DFT results

Task: estimate the r²SCAN result for a Ga atom (bonded to 4 O; 3.56 Å from the defect) at interstitial H (charge +1; as a hydroxyl; nearest metals Ga at 2.4 Å, Ga at 2.4 Å, Ga at 2.6 Å, Zn at 2.7 Å and Zn at 3.1 Å) in amorphous Ga-Zn oxide (Ga:Zn = 5:1) (remark: such values missed their lab check; a learned potential made the glass).
Answer: C_Q(⁷¹Ga) 20.8 MHz and electric field gradient asymmetry parameter 0.26

Task: estimate the HSE06 on r2SCAN geometries result for a Ga atom (bonded to 6 O; 3.82 Å from the defect) at an O vacancy holding one H (charge +1; as H on metal; the missing O was bonded to 3 Ga; nearest metals Ga at 1.7 Å, Ga at 1.9 Å, Ga at 2.8 Å, Ga at 2.9 Å and Ga at 3.2 Å) in glassy Ga2O3 (remark: such values missed their lab check; a learned potential made the glass).
Answer: C_Q(⁷¹Ga) 21.5 MHz

Task: estimate the LAK on r2SCAN geometries result for a Ga atom (bonded to 4 O; 1.98 Å from the defect) at an O vacancy (charge +2; the missing O was bonded to 3 Ga; nearest metals Ga at 2.0 Å, Ga at 2.1 Å, Ga at 2.2 Å, In at 3.2 Å and Ga at 3.7 Å) in a-In-Ga-O (cation ratio In:Ga = 1:2) (remark: such values missed their lab check; a learned potential made the glass; includes a lasting rearrangement of the glass).
Answer: C_Q(⁷¹Ga) 33.5 MHz

Task: estimate the r²SCAN result for a Ga atom (bonded to 4 O; 2.29 Å from the defect) at interstitial H (charge +1; as a hydroxyl; nearest metals Ga at 2.3 Å, Ga at 2.4 Å, Zn at 2.5 Å, Zn at 2.6 Å and Ga at 3.1 Å) in amorphous mixed oxide of indium, gallium and zinc in the atomic proportions 1:4:1 (remark: such values missed their lab check; a learned potential made the glass; the sign means little, as η is near 1).
Answer: C_Q(⁷¹Ga) 10.9 MHz and electric field gradient asymmetry parameter 0.98